Simulation summary

orthorhombic NdCrB4 (space group Pbam, orthorhombic), temperature: 300 / Boltzmann equation in PET-OMat, on a structure that the potential relaxed and DFT didn't (remark: without scattering by electrons or spins; metallic, and in good metals electrons carry most of the heat; the lattice part leaves out scattering by electrons, so may be too high) / average lattice thermal conductivity at room temperature from the Boltzmann transport equation with a machine-learned potential 31.33 W/(m·K) / κL,avg (300 K, isotopically pure, BTE, MLIP) 33.79 W/(m·K)
orthorhombic HfSnO4 (space group Cmmm, orthorhombic), temperature: 300 / Boltzmann equation in PET-MAD, on a structure that the potential relaxed and DFT didn't / average lattice thermal conductivity at room temperature from the Boltzmann transport equation with a machine-learned potential 32.08 W/(m·K) / largest principal value of the lattice thermal conductivity tensor at room temperature (machine learning interatomic potential, phonon BTE) 44.88 W/(m·K) / lowest directional lattice thermal conductivity at room temperature from the Boltzmann transport equation with a machine-learning interatomic potential 24.72 W/(m·K) / max/min LTC anisotropy at room temperature (MLIP-BTE) 1.82 / κL,avg (300 K, isotopically pure, BTE, MLIP) 32.73 W/(m·K) / MLIP-predicted mean relative line width of the phonon modes at room temperature from the Peierls-Boltzmann equation 1.03 %